formula & symmetry & system & method & remark & result \\
\hline
Ge & Fd3̄m & Bi substituting for Ge at the Lomer dislocation, Burgers vector 1/2⟨110⟩, line along ⟨110⟩, glide plane (001), core structure: 5/7 ring, one defect per 16.1 Å of line & HSE06 on r2SCAN geometries & not checked against measurements; an electronic state is unsure; the crystal between the cell's cores is strongly sheared & equilibrium charge state q at the dislocation core for EF = E_VBM + 12% of Eg 1 e; most stable charge state in the bulk with the Fermi level 12% of the way up the gap 1 e \\
Si & Fd3̄m & zirconium interstitial at the 90° Shockley partial, Burgers vector 1/6⟨112⟩, line along ⟨110⟩, glide plane (111), core structure: glide set, with the double-period reconstruction, one defect per 15.4 Å of line & HSE06 on r2SCAN geometries & not checked against measurements & most stable charge state at the dislocation core with the Fermi level at mid-gap 1 e; most stable charge state in the bulk with the Fermi level at mid-gap 1 e; +2/+1 charge-state transition energy at the dislocation core, referenced to the bulk valence band edge 0.19 eV; +1/0 charge-state transition energy at the dislocation core, referenced to the bulk valence band edge 0.66 eV; ε(+3/+2) − E_VBM in the bulk 0.01 eV; ε(+2/+1) − E_VBM in the bulk 0.16 eV \\